Relaxed structures from a DFT study of Cl on Se's site next to In on Zn's site in ZnSe (F-43m)

They can include metastable forms and reference structures, such as a clean host or a free molecule. Learned potentials proposed many of the starting structures, and made any amorphous part.

A periodic cell (ClInSe127Zn127), relaxed in DD-r2SCAN (15.6% exact exchange):
256
Lattice="-11.328 11.328 11.328 11.328 -11.328 11.328 11.328 11.328 -11.328" pbc="T T T"
Se 9.913 9.91 -9.91
Zn 11.341 8.509 -8.483
Zn 8.494 11.321 -8.492
Se 9.914 7.097 -7.072
Se 7.073 9.913 -7.071
Se 9.921 12.727 -7.075
Se 7.041 15.489 -7.029
Zn 5.655 5.691 -5.655
Zn 11.339 5.697 -5.652
Zn 8.495 8.506 -5.653
Zn 5.659 16.979 -5.658
Zn 5.651 11.318 -5.649
Zn 8.503 14.111 -5.635
Se 9.926 4.309 -4.203
Se 7.075 7.096 -4.235
Se 12.76 7.099 -4.231
Se 4.227 9.914 -4.227
Se 9.917 9.913 -4.235
Se 7.074 12.716 -4.225
Se 4.242 15.574 -4.24
Zn 5.662 2.832 -2.828
Zn 2.838 5.651 -2.836
Zn 8.489 5.699 -2.798
Zn 14.172 5.67 -2.83
Zn 5.654 8.501 -2.819
Zn 11.338 8.506 -2.815
Zn 2.812 11.332 -2.814
Zn 8.497 11.313 -2.81
Zn 5.668 14.16 -2.833
Zn 2.841 17.019 -2.841
Se 1.466 4.161 -1.454
Se 9.913 1.422 -1.424
Se 12.748 4.243 -1.425
Se 18.398 4.212 -1.425
Se 7.076 4.252 -1.413
Se 4.237 7.078 -1.415
Se 9.919 7.097 -1.393
Se 7.07 9.908 -1.397
Se 9.912 12.736 -1.402
Se 4.246 12.754 -1.415
Se 1.426 15.613 -1.426
Zn 0.172 11.675 -0.154
Zn 0.065 5.567 -0.066
Zn 2.86 2.783 0.007
Zn 8.497 2.834 -0.002
Zn 14.135 2.801 -0.009
Zn 19.827 2.82 0.004
Zn 16.936 5.592 -0.027
Zn 5.653 5.658 0.005
Zn 11.335 5.656 -0.001
Zn 2.829 8.497 0.007
Zn 8.49 8.497 0.017
Zn 5.654 11.335 0.008
Zn 2.911 14.259 -0.018
Zn 0.006 17.018 -0.003
Zn 0.004 22.649 -0.001
Se 4.26 -1.415 1.421
Se 9.911 -1.414 1.418
Se 1.42 1.399 1.425
Se 7.093 1.408 1.417
Se 12.724 1.402 1.419
Se 18.404 1.399 1.411
Se 4.265 4.212 1.417
Se 9.912 4.248 1.417
Se 15.543 4.197 1.421
Se 1.463 6.992 1.368
Se 7.071 7.072 1.42
Se 12.753 7.072 1.415
Se 4.235 9.913 1.417
Se 9.914 9.914 1.415
Se 7.071 12.75 1.418
Se 1.524 12.884 1.43
Se -1.414 15.608 1.419
Se 4.292 15.637 1.43
Se 1.423 18.425 1.419
Cl -1.312 10.93 1.52
Zn -0.233 8.266 2.6
Zn 5.68 -2.822 2.842
Zn 11.314 -2.832 2.839
Zn 16.986 -2.822 2.83
Zn 2.843 -0.007 2.847
Zn 8.501 -0.002 2.842
Zn 14.14 -0.013 2.834
Zn -0.005 2.825 2.828
Zn 5.679 2.811 2.844
Zn 11.323 2.832 2.836
Zn 16.969 2.789 2.831
Zn 2.856 5.621 2.837
Zn 8.49 5.656 2.836
Zn 14.166 5.655 2.831
Zn 5.651 8.488 2.827
Zn 11.335 8.496 2.819
Zn 2.775 11.291 2.829
Zn 8.488 11.323 2.822
Zn 0.008 14.213 2.84
Zn 5.648 14.154 2.838
Zn -2.835 17.018 2.838
Zn 2.844 17.025 2.844
Zn -2.899 5.567 2.898
Zn -2.987 11.675 3.004
Se 1.244 9.828 4.077
Se 15.569 -4.233 4.247
Se 12.743 4.248 4.25
Se 4.228 7.079 4.24
Se 9.907 7.093 4.23
Se 7.067 9.912 4.235
Se 4.213 12.725 4.232
Se 9.914 12.73 4.229
Se 9.91 -4.256 4.258
Se 4.264 -4.229 4.264
Se 1.443 -1.424 4.275
Se 7.092 -1.414 4.265
Se 12.727 -1.418 4.259
Se 4.264 1.399 4.266
Se 9.908 1.421 4.258
Se 15.556 1.391 4.258
Se 1.42 4.225 4.252
Se 7.076 4.243 4.259
Se -1.465 6.992 4.295
Se 15.57 7.074 4.264
Se -4.258 15.613 4.259
Se 1.43 15.614 4.263
Se 7.07 15.57 4.253
Se -1.402 12.884 4.356
Zn 11.332 5.692 5.639
Zn 2.727 8.516 5.56
Zn 8.488 8.504 5.65
Zn -5.646 11.332 5.645
Zn -0.003 11.292 5.608
Zn 5.635 11.318 5.648
Zn 11.329 11.315 5.645
Zn 8.486 14.129 5.639
Zn 5.665 -5.658 5.677
Zn 2.881 -2.814 5.713
Zn 8.503 -2.84 5.679
Zn 14.157 -2.826 5.664
Zn 0.014 -0.007 5.676
Zn 5.679 -0.007 5.698
Zn 11.317 0.006 5.676
Zn 2.839 2.816 5.671
Zn 8.489 2.824 5.684
Zn 14.159 2.831 5.665
Zn 0.004 5.621 5.689
Zn 5.65 5.668 5.661
Zn -2.825 8.497 5.662
Zn 2.827 14.159 5.66
Zn -2.85 14.259 5.744
Se 9.899 4.298 7.048
Se 4.185 9.895 7.017
Se 1.399 12.725 7.046
Se 12.759 -4.254 7.075
Se 7.083 -4.247 7.097
Se 9.909 -1.413 7.095
Se 1.434 1.4 7.097
Se 7.099 1.396 7.119
Se 12.739 1.426 7.085
Se -1.416 4.212 7.098
Se 4.25 4.242 7.082
Se -4.248 7.078 7.069
Se 1.407 7.079 7.061
Se 7.065 7.096 7.064
Se 12.742 7.095 7.074
Se -7.059 9.914 7.06
Se -1.416 9.913 7.068
Se 9.908 9.913 7.069
Se 7.064 12.723 7.062
Se -4.247 12.754 7.079
Se -7.073 15.574 7.074
Se 4.246 15.57 7.079
Se 4.32 -1.435 7.153
Zn 8.468 -5.736 8.441
Zn 11.339 2.914 8.437
Zn 11.335 -2.837 8.475
Zn 2.865 -0.007 8.511
Zn 0.011 2.811 8.512
Zn 5.669 2.828 8.501
Zn -2.828 5.658 8.486
Zn 2.829 5.668 8.483
Zn 8.484 5.693 8.487
Zn -5.652 8.501 8.487
Zn -0.005 8.488 8.483
Zn 5.622 8.51 8.455
Zn 11.326 8.506 8.491
Zn -8.482 11.318 8.484
Zn -2.825 11.335 8.486
Zn 2.815 11.318 8.468
Zn 8.484 11.321 8.486
Zn 5.652 14.134 8.484
Zn 0.006 14.154 8.48
Zn 5.793 -2.801 8.626
Zn 8.479 -0.053 8.57
Se 9.991 -4.395 9.787
Se 9.895 1.53 9.831
Se 4.264 -4.247 9.915
Se 1.432 -1.414 9.925
Se 4.286 1.396 9.932
Se 1.427 4.243 9.909
Se -4.245 4.252 9.909
Se 7.069 4.281 9.901
Se -7.067 7.096 9.907
Se -1.413 7.072 9.904
Se 4.232 7.096 9.897
Se 9.909 7.095 9.908
Se -9.904 9.913 9.905
Se -4.23 9.908 9.902
Se 1.402 9.912 9.899
Se 7.057 9.905 9.889
Se -7.058 12.716 9.906
Se 4.229 12.723 9.896
Se 9.906 12.727 9.908
Se 12.697 -1.395 9.954
Se 7.28 -1.516 10.113
Zn 2.847 -2.84 11.335
Zn 5.738 -0.053 11.311
Zn 0.009 -0.002 11.334
Zn -2.834 2.834 11.33
Zn 2.852 2.824 11.321
Zn 8.494 2.885 11.327
Zn -5.63 5.699 11.321
Zn 0.003 5.656 11.323
Zn 5.654 5.693 11.317
Zn -8.485 8.506 11.328
Zn -2.815 8.497 11.323
Zn 2.817 8.504 11.321
Zn 8.486 8.509 11.319
Zn -5.642 11.313 11.329
Zn -0.01 11.323 11.32
Zn 5.653 11.321 11.317
In 9.159 -3.073 11.991
Se 9.909 -7.08 12.742
Se 4.263 -1.413 12.742
Se 1.425 1.421 12.741
Se 6.999 1.53 12.728
Se -1.416 4.248 12.744
Se 4.215 4.298 12.731
Se 1.398 7.093 12.739
Se 7.075 7.095 12.741
Se 4.236 9.913 12.741
Se 6.955 -4.395 12.824
Se -4.226 7.097 12.752
Zn 2.844 0.006 14.15
Zn 5.642 -2.837 14.167
Zn 0.004 2.832 14.156
Zn 5.605 2.914 14.171
Zn -2.834 5.656 14.167
Zn 2.807 5.692 14.164
Se 7.122 -1.395 15.53
Se 1.426 -1.418 15.559
Se 4.253 1.426 15.572
Se 1.417 4.248 15.576
Zn 2.831 -2.826 16.989
Zn 2.832 2.831 16.992
Zn -0.001 5.655 16.998
Se 1.425 1.391 18.389
Se -1.412 4.197 18.376
Zn -0.002 2.789 19.802

A periodic cell (ClInSe127Zn127, charge +2), relaxed in r2SCAN:
256
Lattice="-11.3332 11.3332 11.3332 11.3332 -11.3332 11.3332 11.3332 11.3332 -11.3332" pbc="T T T"
Se 9.917 9.937 -9.916
Zn 11.328 8.542 -8.504
Zn 8.492 11.353 -8.493
Se 9.942 7.093 -7.073
Se 7.087 9.917 -7.083
Zn 14.165 8.499 -5.667
Zn 5.667 11.338 -5.664
Zn 5.643 5.681 -5.638
Zn 11.328 5.662 -5.624
Zn 8.494 8.52 -5.647
Se 4.254 9.913 -4.253
Se 7.085 12.748 -4.251
Se 4.254 15.578 -4.253
Se 4.246 4.245 -4.245
Se 9.917 4.251 -4.229
Se 15.585 4.255 -4.247
Se 7.087 7.083 -4.249
Se 12.751 7.086 -4.246
Se 9.921 9.92 -4.247
Zn 2.861 17.014 -2.856
Zn 5.662 2.835 -2.821
Zn 11.34 2.826 -2.813
Zn 17.001 2.832 -2.831
Zn 2.83 5.666 -2.828
Zn 8.492 5.674 -2.813
Zn 14.166 5.663 -2.827
Zn 5.667 8.502 -2.829
Zn 11.329 8.5 -2.827
Zn 2.849 11.329 -2.837
Zn 8.498 11.336 -2.831
Zn 5.678 14.168 -2.837
Se 4.248 1.415 -1.414
Se 9.914 1.416 -1.413
Se 15.581 1.419 -1.418
Se 1.416 4.249 -1.416
Se 7.082 4.248 -1.413
Se 12.751 4.251 -1.413
Se 4.256 7.077 -1.42
Se 9.917 7.085 -1.413
Se 1.434 9.897 -1.428
Se 7.085 9.915 -1.418
Se 4.257 12.746 -1.42
Se 1.434 15.565 -1.423
Zn 0.179 17.179 -0.172
Zn 0.007 0.02 -0.007
Zn 5.668 0.002 -0.001
Zn 11.33 0.002 0.004
Zn 16.995 0.012 0.002
Zn 2.834 2.836 0
Zn 8.499 2.833 0.004
Zn 14.167 2.833 0.003
Zn 0.001 5.658 0.002
Zn 5.668 5.664 0.004
Zn 11.33 5.664 0.002
Zn 16.996 5.659 -0.002
Zn 2.849 8.48 0.004
Zn 8.499 8.501 0.003
Zn 14.152 8.486 -0.005
Zn 0.055 11.247 0.041
Zn 5.678 11.329 0.002
Zn 11.325 11.33 -0.002
Zn 2.886 14.169 0.003
Se 4.252 -1.414 1.422
Se 9.915 -1.417 1.416
Se 15.579 -1.412 1.411
Se 1.418 1.421 1.418
Se 7.082 1.416 1.417
Se 12.75 1.417 1.416
Se 18.415 1.42 1.415
Se -1.418 4.249 1.416
Se 4.25 4.249 1.416
Se 9.915 4.249 1.416
Se 15.583 4.249 1.416
Se 1.419 7.078 1.414
Se 7.083 7.084 1.416
Se 12.746 7.08 1.418
Se -1.416 9.89 1.419
Se 4.254 9.913 1.412
Se 9.915 9.917 1.416
Se 1.434 12.743 1.398
Se 7.086 12.749 1.415
Cl -1.413 15.587 1.42
Se 4.27 15.584 1.417
Se 1.426 18.426 1.443
Zn 11.326 -2.831 2.833
Zn 16.976 -2.805 2.848
Zn 2.833 0.006 2.83
Zn 8.497 -0.003 2.825
Zn 14.163 0.006 2.833
Zn -0.003 2.835 2.831
Zn 5.663 2.831 2.825
Zn 11.334 2.835 2.825
Zn 17.001 2.838 2.831
Zn -2.832 5.658 2.835
Zn 2.835 5.66 2.833
Zn 8.501 5.668 2.825
Zn 14.168 5.666 2.827
Zn 0.015 8.471 2.849
Zn 5.672 8.497 2.833
Zn 11.332 8.502 2.827
Zn 2.861 11.31 2.847
Zn 8.503 11.335 2.831
Zn 5.686 14.159 2.841
Zn 2.875 16.995 2.829
Zn -2.793 11.247 2.889
Zn 0.18 13.993 3.014
Zn -3.007 17.18 3.014
Se 15.583 -4.251 4.249
Se 7.084 -1.417 4.249
Se 12.753 -1.42 4.245
Se 4.249 1.418 4.249
Se 9.918 1.414 4.243
Se 15.589 1.413 4.244
Se 12.752 4.248 4.245
Se 1.413 4.252 4.247
Se 7.08 4.251 4.243
Se 4.246 7.087 4.245
Se 9.914 7.086 4.245
Se 1.415 9.917 4.249
Se 7.079 9.923 4.244
Se 4.25 12.754 4.25
Se 4.253 -4.248 4.252
Se 1.418 -1.413 4.252
Se -1.416 1.421 4.252
Se -4.25 4.249 4.25
Se -1.42 7.078 4.253
Se 15.579 7.078 4.254
Se -4.262 9.898 4.268
Se 12.744 9.913 4.254
Se -1.436 12.743 4.268
Se -4.257 15.565 4.268
Se 1.426 15.609 4.26
Zn 11.334 -0.003 5.646
Zn 8.494 2.828 5.633
Zn 14.182 2.838 5.647
Zn 5.663 5.668 5.646
Zn 11.348 5.682 5.638
Zn 8.504 8.515 5.647
Zn 11.326 -5.667 5.669
Zn 8.495 -2.847 5.653
Zn 14.162 -2.83 5.67
Zn -0.004 0.006 5.667
Zn 5.655 -0.011 5.651
Zn -2.834 2.836 5.668
Zn 2.819 2.829 5.653
Zn -5.662 5.666 5.664
Zn -0.001 5.66 5.669
Zn -2.83 8.48 5.682
Zn 2.836 8.496 5.67
Zn -5.671 11.329 5.683
Zn 0.013 11.31 5.695
Zn 5.671 11.334 5.669
Zn -2.831 14.169 5.72
Zn 2.852 14.161 5.686
Se 9.915 -7.084 7.084
Se 7.084 -4.251 7.083
Se 12.753 -4.255 7.08
Se 4.249 -1.417 7.083
Se 9.928 -1.431 7.069
Se 1.415 1.418 7.083
Se 7.084 1.418 7.074
Se 12.768 1.405 7.064
Se -1.418 4.25 7.084
Se 4.235 4.262 7.069
Se 9.918 4.252 7.057
Se -4.254 7.077 7.09
Se 1.411 7.087 7.08
Se 7.071 7.101 7.065
Se 12.748 7.082 7.084
Se -7.087 9.913 7.088
Se -1.423 9.913 7.088
Se 4.246 9.922 7.08
Se 9.911 9.921 7.08
Se -4.254 12.746 7.092
Se 1.416 12.754 7.084
Se 7.081 12.753 7.082
Zn 8.46 -0.064 8.436
Zn 5.602 2.794 8.436
Zn 11.388 2.874 8.414
Zn 8.54 5.722 8.414
Zn 11.33 -8.496 8.502
Zn 8.497 -5.675 8.497
Zn 11.334 -2.854 8.497
Zn 5.655 -2.849 8.489
Zn 2.817 -0.011 8.489
Zn -0.009 2.831 8.497
Zn -2.83 5.664 8.502
Zn 2.812 5.668 8.497
Zn -5.663 8.502 8.501
Zn -0.001 8.497 8.506
Zn 5.662 8.517 8.496
Zn 11.347 8.528 8.477
Zn -8.498 11.338 8.501
Zn -2.832 11.329 8.512
Zn 2.835 11.334 8.505
Zn 8.501 11.345 8.496
Se 10.018 1.339 9.839
Se 7.006 4.351 9.84
Se 9.914 -9.913 9.916
Se 7.082 -7.084 9.916
Se 4.249 -4.251 9.918
Se 9.918 -4.257 9.914
Se 1.415 -1.417 9.918
Se 7.084 -1.426 9.918
Se -1.418 1.416 9.916
Se 4.24 1.418 9.918
Se -4.247 4.248 9.916
Se 1.409 4.252 9.914
Se -7.083 7.083 9.921
Se -1.418 7.084 9.917
Se 4.231 7.101 9.906
Se 9.898 7.102 9.91
Se -9.917 9.917 9.921
Se -4.252 9.915 9.919
Se 1.41 9.923 9.913
Se 7.079 9.925 9.913
Zn 8.499 -8.496 11.333
Zn 8.494 -2.867 11.328
Zn 5.602 -0.064 11.294
Zn -2.83 2.833 11.333
Zn 2.799 2.828 11.328
In 8.421 2.754 11.255
Zn -5.647 5.674 11.326
Zn -0.009 5.668 11.335
Zn -8.481 8.519 11.328
Zn -2.831 8.501 11.333
Zn 2.813 8.516 11.338
Zn 8.502 8.553 11.336
Zn 5.58 5.722 11.374
Se -1.418 4.249 12.749
Se 1.411 7.086 12.748
Se 7.076 7.102 12.732
Se 7.08 -4.257 12.752
Se 4.235 -1.431 12.762
Se 1.409 1.414 12.752
Se 4.223 4.252 12.752
Se -4.247 7.085 12.751
Se 7.005 1.339 12.852
Zn 5.662 -2.854 14.168
Zn 2.812 -0.003 14.168
Zn -0.009 2.835 14.168
Zn 5.58 2.874 14.222
Zn -2.832 5.664 14.164
Zn 2.804 5.682 14.182
Zn -5.661 8.5 14.163
Se -1.418 1.417 15.584
Se 4.231 1.405 15.601
Se 1.41 4.247 15.586
Se -4.247 4.251 15.585
Se -1.416 7.08 15.58
Zn 2.836 -2.83 16.996
Zn -0.001 0.006 16.997
Zn -2.831 2.833 17.001
Zn 2.813 2.838 17.016
Zn -5.661 5.663 17
Se 1.41 1.413 18.423

A periodic cell (ClInSe127Zn127), relaxed in r2SCAN:
256
Lattice="-11.3332 11.3332 11.3332 11.3332 -11.3332 11.3332 11.3332 11.3332 -11.3332" pbc="T T T"
Se 9.917 9.915 -9.915
Zn 11.345 8.513 -8.488
Zn 8.498 11.327 -8.496
Se 9.918 7.1 -7.076
Se 7.076 9.918 -7.075
Se 9.925 12.734 -7.079
Se 7.045 15.496 -7.032
Zn 5.658 5.693 -5.657
Zn 11.344 5.699 -5.655
Zn 8.499 8.51 -5.656
Zn 5.653 11.323 -5.652
Zn 5.661 16.987 -5.661
Zn 8.506 14.117 -5.638
Se 9.93 4.31 -4.206
Se 7.078 7.099 -4.237
Se 12.765 7.102 -4.234
Se 4.229 9.919 -4.229
Se 9.921 9.917 -4.237
Se 7.077 12.722 -4.227
Se 4.244 15.581 -4.242
Zn 5.665 2.833 -2.83
Zn 2.839 5.654 -2.838
Zn 8.493 5.701 -2.8
Zn 14.179 5.673 -2.831
Zn 5.657 8.505 -2.821
Zn 11.343 8.509 -2.817
Zn 2.813 11.337 -2.814
Zn 8.5 11.318 -2.811
Zn 5.67 14.166 -2.834
Zn 2.842 17.026 -2.842
Se 1.467 4.163 -1.455
Se 9.918 1.423 -1.425
Se 12.754 4.244 -1.426
Se 18.407 4.217 -1.425
Se 7.08 4.253 -1.414
Se 4.239 7.081 -1.416
Se 9.923 7.099 -1.395
Se 7.073 9.912 -1.398
Se 9.916 12.741 -1.402
Se 4.248 12.76 -1.415
Se 1.427 15.619 -1.426
Zn 0.171 11.682 -0.16
Zn 2.861 2.784 0.007
Zn 8.502 2.835 -0.001
Zn 14.142 2.803 -0.009
Zn 19.837 2.823 0.004
Zn 16.946 5.598 -0.025
Zn 5.657 5.661 0.004
Zn 11.34 5.659 -0.002
Zn 2.833 8.501 0.007
Zn 8.494 8.5 0.017
Zn 5.657 11.341 0.007
Zn 2.91 14.264 -0.018
Zn 0.005 17.025 -0.003
Zn 0.003 22.66 -0.002
Se 4.262 -1.416 1.422
Se 9.915 -1.415 1.419
Se 15.572 -1.416 1.414
Se 1.42 1.4 1.425
Se 7.097 1.408 1.417
Se 12.73 1.403 1.42
Se 18.412 1.401 1.411
Se 4.27 4.212 1.416
Se 9.917 4.25 1.417
Se 15.552 4.2 1.421
Se 1.47 6.99 1.369
Se 7.075 7.075 1.42
Se 12.759 7.075 1.415
Se 4.238 9.918 1.417
Se 9.918 9.918 1.416
Se 7.075 12.756 1.419
Se 1.521 12.887 1.431
Se -1.415 15.615 1.419
Se 4.293 15.643 1.431
Se 1.423 18.433 1.419
Cl -1.333 10.931 1.501
Zn -0.215 8.259 2.619
Zn 5.682 -2.824 2.843
Zn 11.319 -2.833 2.841
Zn 16.994 -2.823 2.831
Zn 2.844 -0.007 2.847
Zn 8.505 -0.003 2.843
Zn 14.147 -0.013 2.835
Zn -0.005 2.827 2.829
Zn 5.683 2.811 2.845
Zn 11.329 2.834 2.838
Zn 16.977 2.791 2.832
Zn 2.863 5.619 2.84
Zn 8.494 5.659 2.837
Zn 14.173 5.658 2.832
Zn 5.654 8.492 2.829
Zn 11.34 8.5 2.82
Zn 2.778 11.296 2.83
Zn 8.492 11.328 2.824
Zn 0.007 14.22 2.841
Zn 5.65 14.161 2.84
Zn -2.837 17.025 2.839
Zn 2.845 17.033 2.845
Zn -2.994 11.682 3.005
Se 1.247 9.832 4.081
Se 15.577 -4.235 4.248
Se 4.232 7.082 4.243
Se 9.911 7.097 4.232
Se 7.07 9.917 4.237
Se 4.215 12.731 4.234
Se 9.919 12.736 4.231
Se 9.914 -4.258 4.26
Se 4.266 -4.231 4.266
Se 1.442 -1.424 4.276
Se 7.095 -1.415 4.266
Se 12.733 -1.418 4.26
Se 4.265 1.4 4.267
Se 9.913 1.422 4.26
Se 15.563 1.392 4.259
Se 1.421 4.227 4.255
Se 7.08 4.245 4.26
Se 12.75 4.25 4.251
Se -1.465 6.99 4.304
Se 15.576 7.077 4.267
Se -4.26 15.619 4.261
Se 1.43 15.621 4.264
Se 7.073 15.578 4.255
Se -1.403 12.887 4.355
Zn 11.337 5.695 5.641
Zn 2.731 8.518 5.565
Zn -5.648 11.337 5.647
Zn -0.004 11.296 5.611
Zn 11.334 11.32 5.648
Zn 8.491 14.136 5.643
Zn 5.668 -5.66 5.68
Zn 11.332 -5.675 5.673
Zn 2.88 -2.816 5.714
Zn 8.507 -2.841 5.682
Zn 14.164 -2.827 5.666
Zn 0.014 -0.007 5.677
Zn 5.68 -0.007 5.699
Zn 11.322 0.006 5.679
Zn 2.84 2.817 5.674
Zn 8.493 2.826 5.686
Zn 14.166 2.832 5.667
Zn 0.006 5.619 5.697
Zn 5.654 5.67 5.665
Zn -2.827 8.501 5.666
Zn 8.493 8.508 5.653
Zn 5.639 11.324 5.651
Zn 2.829 14.166 5.663
Zn -2.852 14.264 5.744
Se 9.904 4.301 7.05
Se 4.187 9.9 7.021
Se 1.4 12.731 7.049
Se 12.766 -4.256 7.077
Se 7.085 -4.248 7.1
Se 9.913 -1.412 7.098
Se 1.433 1.4 7.099
Se 7.101 1.398 7.119
Se 12.746 1.426 7.088
Se -1.418 4.212 7.104
Se 4.251 4.245 7.085
Se -4.25 7.081 7.073
Se 1.409 7.082 7.066
Se 7.068 7.1 7.068
Se 12.748 7.098 7.078
Se -7.063 9.919 7.063
Se -1.416 9.918 7.072
Se 9.913 9.918 7.072
Se 7.067 12.73 7.066
Se -4.249 12.76 7.082
Se -7.076 15.581 7.077
Se 4.248 15.577 7.082
Se 4.319 -1.435 7.153
Zn 8.474 -5.735 8.446
Zn 11.344 2.916 8.44
Zn 11.341 -2.837 8.477
Zn 2.865 -0.007 8.514
Zn 0.011 2.811 8.517
Zn 5.671 2.829 8.504
Zn -2.83 5.661 8.49
Zn 2.831 5.67 8.488
Zn 8.488 5.696 8.491
Zn -5.655 8.505 8.491
Zn -0.005 8.492 8.488
Zn 5.625 8.514 8.459
Zn 11.331 8.51 8.495
Zn -8.486 11.323 8.487
Zn -2.827 11.341 8.491
Zn 2.817 11.324 8.473
Zn 8.488 11.327 8.49
Zn 5.655 14.143 8.489
Zn 0.006 14.161 8.484
Zn 5.795 -2.798 8.628
Zn 8.476 -0.054 8.572
Se 9.999 -4.392 9.792
Se 9.897 1.532 9.831
Se 4.267 -4.248 9.919
Se 1.432 -1.415 9.929
Se 4.285 1.398 9.935
Se 1.427 4.245 9.914
Se -4.248 4.253 9.914
Se 7.071 4.283 9.905
Se -7.071 7.099 9.912
Se -1.414 7.075 9.908
Se 4.234 7.1 9.902
Se 9.913 7.098 9.912
Se -9.909 9.918 9.91
Se -4.232 9.912 9.907
Se 1.403 9.917 9.904
Se 7.06 9.91 9.894
Se -7.061 12.722 9.911
Se 4.232 12.73 9.901
Se 9.911 12.734 9.913
Se 12.704 -1.397 9.959
Se 7.279 -1.515 10.113
Zn 11.398 -5.762 11.266
Zn 2.849 -2.841 11.341
Zn 5.738 -0.054 11.31
Zn 0.01 -0.003 11.339
Zn -2.835 2.835 11.335
Zn 2.852 2.826 11.327
Zn 8.497 2.885 11.331
Zn -5.634 5.701 11.327
Zn 0.003 5.659 11.328
Zn 5.657 5.696 11.322
Zn -8.49 8.51 11.333
Zn -2.817 8.5 11.328
Zn 2.819 8.508 11.326
Zn 8.49 8.513 11.324
Zn -5.645 11.318 11.334
Zn -0.01 11.328 11.326
Zn 5.656 11.327 11.322
In 9.188 -3.071 12.022
Se 9.914 -7.082 12.748
Se 4.265 -1.412 12.747
Se 1.426 1.422 12.747
Se 6.997 1.532 12.731
Se 4.216 4.301 12.738
Se 1.398 7.097 12.745
Se 7.078 7.098 12.747
Se 6.958 -4.392 12.832
Se -1.417 4.25 12.75
Se -4.229 7.099 12.757
Zn 8.432 -5.762 14.232
Zn 5.643 -2.837 14.175
Zn 2.845 0.006 14.156
Zn 0.004 2.833 14.163
Zn 5.606 2.916 14.178
Zn -2.835 5.659 14.174
Zn 2.807 5.695 14.171
Se 7.125 -1.397 15.538
Se 1.427 -1.418 15.567
Se 4.254 1.426 15.579
Se 1.417 4.25 15.583
Zn 2.832 -2.827 16.998
Zn 2.833 2.832 17
Se 1.425 1.392 18.397
Se -1.413 4.2 18.386
Zn -0.002 2.791 19.811
